Computed values

Al2AsP (P-4m2), interstitial Ni
functional: the study of a defect (r2SCAN, against HSE06's band edges)
defect's formation energy in mid-gap, under the growth that favours it: 1.55 eV
interstitial's formation energy in mid-gap, from its element: 1.07 eV

Sr2Ti3O8 (C2/m)
functional: HSE06 hybrid DFT
formation energy: -3.2 eV per atom

Ba3Sn2 (P4/mbm)
functional: r2SCAN+rVV10
bulk modulus: 25 GPa

LiTbS2 (R-3m)
functional: HSE06 hybrid DFT
remark: 4f levels left out
computed band gap: 2.7 eV

CuAl7(110) slab (Fm-3m)
functional: r2SCAN meta-GGA
surface energy: 1.1 J/m²

PtZnBi (F-43m), (111) surface
functional: r2SCAN meta-GGA
surface energy: 0.7 J/m²

LiNb2O5 (Cmcm)
functional: HSE06 hybrid DFT
net magnetic moment: 0.0 μB per atom

V2RuN (P63/mmc)
functional: r2SCAN meta-GGA
net magnetic moment: 0.0 μB per atom

WOF4 (I4)
functional: r2SCAN+rVV10
density: 5.80 g/cm³
energy above competing phases: -19 meV/atom
cohesive energy: 5.28 eV/atom
lab value: WOF4 (monoclinic, C2/m): density = 5.13 g/cm³ (X-ray)

ericlaxmanite (Cu4O(AsO4)2), (011)-oriented surface
functional: r2SCAN meta-GGA
surface energy: 0.4 J/m²

Rb3Ta(O2)4 (I-42m)
functional: HSE06 hybrid DFT
computed band gap: 5.5 eV

Sr3CaMn2O8 (P4mm)
functional: r2SCAN meta-GGA
volume: 12 Å³ per atom

Y6AgS4 (Cmcm)
functional: r2SCAN meta-GGA
remark: another defect is cheaper
energy of the cheapest swap of two unlike atoms: 3.27 eV

Pd5Si2(11-2) slab (C2/c)
functional: r2SCAN meta-GGA
work function: 5.0 eV

K2MgSe2 (Ibam)
functional: HSE06 hybrid DFT
computed least direct gap: 3.66 eV
computed band gap with spin-orbit coupling: 3.40 eV

M'-YTaO4 (P2/c), Mo on Ta's site
functional: r2SCAN, against HSE06's band edges
defect's donor level, below the conduction-band bottom: 2.49 eV
defect's acceptor level, above the valence-band top: 4.09 eV
defect's deepest level, from the nearer band edge: 2.49 eV